Simulation summary

palladium(III) oxide (Pd₂O₃) [R3̄c]; DFT-PBE; magnetic moment per atom: 0.00 μB per atom